* Ta2Pd3Se8 in Pbam, arsenic substituting for selenium (As_Se), Wyckoff position 4g (0.03, 0.84, 0): r2SCAN with HSE06 band edges ZPL energy for electron capture by the 0 charge state 0.75 eV, Franck-Condon shift dFC for capture of an electron by a center of charge 0 0.09 eV, PL peak position for radiative electron capture by the 0 charge state 0.65 eV, full width at half maximum of the emission band at 300 K for electron capture at charge 0 0.16 eV
* Nb3P (1 1 0) surface in P4_2/n, Nb-terminated, with Nb and Nb beneath: DFT-r2SCAN surface energy per unit area 2.0 J m-2